{"compound": "monoclinic HfO2", "system": "Ti–N defect pair (Ti_{Hf}–N_{i}), charge 0, spin 1/2, about C1 symmetry, nucleus: Hf with 6 O at 2.03 to 2.25 Å and 1 N at 2.24 Å, 2.24 Å from the atom with the most spin", "method": "r²SCAN on HSE06 geometries", "remark": "this charge is never the stable one", "integrated spin magnetization in the atom's Voronoi volume [electrons]": 0.005}
{"compound": "4H-SiC", "system": "Re replacing Si, 4H polytype, charge +2, spin 1/2, on the quasi-cubic site of Si, about C1 symmetry, nucleus: Re with 4 C at 1.94 to 1.95 Å, part of the defect and with the most spin", "method": "DD-PBE0 on HSE06 geometries", "integrated spin magnetization in the atom's Voronoi volume [electrons]": 0.674}
{"compound": "monoclinic ZrO2", "space_group": "P21/c", "system": "C–Si defect pair (C_{O}–Si_{Zr}), charge +1, spin 1/2, on the O site with 4 Zr at a mean 2.21 Å, about C1 symmetry, nucleus: Si with 3 O at 1.64 to 1.67 Å and 1 C at 1.86 Å, part of the defect, 1.86 Å from the atom with the most spin", "method": "DD-PBE0 on HSE06 geometries", "remark": "this charge is never the stable one", "integrated spin magnetization in the atom's Voronoi volume [electrons]": 0.026}
{"compound": "zinc-blende GaAs", "space_group": "F-43m", "system": "vanadium (V, which isn't a vacancy) on Ga's site, charge 0, spin 1, about Td symmetry, nucleus: V with 4 As at 2.47 Å, part of the defect and with the most spin", "method": "r²SCAN on HSE06 geometries", "integrated spin magnetization in the atom's Voronoi volume [electrons]": 2.144}
{"compound": "hexagonal La2O3", "space_group": "P-3m1", "system": "Co replacing La, charge -1, spin 3/2, about C3v symmetry, nucleus: La with 7 O at 2.33 to 2.81 Å, 3.3 Å from the atom with the most spin, mean of 3 alike", "method": "PBEsol on HSE06 geometries", "integrated spin magnetization in the atom's Voronoi volume [electrons]": 0.000}
{"compound": "diamond cubic Si", "space_group": "Fd-3m", "system": "Al on Si's site next to Au on Si's site, charge 0, spin 1, about C3v symmetry, nucleus: Si with 4 Si at 2.34 to 2.36 Å, 3.91 Å from the atom with the most spin, mean of 6 alike", "method": "PBEsol on HSE06 geometries", "remark": "the ground state is unsure", "integrated spin magnetization in the atom's Voronoi volume [electrons]": 0.035}
{"compound": "diamond-cubic Ge", "space_group": "Fd-3m", "system": "substitutional W, at the measured lattice, charge 0, spin 1, about Td symmetry, nucleus: Ge with 3 Ge at 2.45 Å and 1 W at 2.48 Å, 2.48 Å from the atom with the most spin, mean of 4 alike", "method": "r²SCAN on HSE06 geometries", "integrated spin magnetization in the atom's Voronoi volume [electrons]": 0.007}